First-principles data

CaCdHf2O6 (R-3)
functional: r2SCAN
K$_0$: 149 GPa